transition-state theory on optB88-vdW//r²SCAN+rVV10 (no better than guessing on published processes) gives the initial uptake of MoCl5 after the inhibitor benzaldehyde (100 Pa; a layer with a one-molecule gap in each cell wherever it stays) on clean Mo(110) compared with amorphous SiO2 with an OH density of 4.1 nm⁻² (precursor at 10 Pa) (remark: r2SCAN+rVV10 missed its lab check on sticking probabilities; first steps on ideal surfaces, not a film's selectivity; one patch of a glass that a learned potential made; the slab has a lower form; this approach missed its lab check on selectivity; uptake on Mo(110) may be too high; uptake on SiO2 may be too low) a log10 of the uptake rate on Mo(110) over that on SiO2 (250 °C) of 0.0, a log10 of the uptake rate on Mo(110) over that on SiO2 (400 °C) of 0.4 and a log10 of the uptake rate on Mo(110) over that on SiO2 (550 °C) of 1.0.